1. the gas-phase ligand exchange Ti(N(CH3)2)2Cl2 + Zn(C2H5)2 → Ti(N(CH3)2)2(C2H5)Cl + Zn(C2H5)Cl: ωB97X-D3(BJ) length of the first reactant's titanium–chlorine bond undergoing reaction 2.23 angstrom, Mayer bond order in reactant 1 of the Ti–Cl bond involved in the reaction 1.03, Hirshfeld atomic charge on titanium in reactant 1 0.45 e, reacting Zn-C bond distance in reactant 2 1.96 angstrom, Zn–C Mayer bond order in the second reactant (reacting bond) 0.97, Hirshfeld charge on Zn in the second reactant 0.48 e
2. pristine Ta(110), surface Ta atom (bonded to H and 10 Ta, and to Si of the adsorbate; 0.1 Å above the adsorbate-free surface's top heavy atom; one of 2 alike) beside the adsorbed product of the step SiH2Cl2 → SiH2Cl* + Cl*, coverage 0.81 per nm²: r2SCAN on r2SCAN+rVV10 geometries (remark: the product may have lower forms) Bader charge on Ta in the ground state 0.20 e, Q_Bader of Ta (final state, incl. core-hole charge) -0.56 e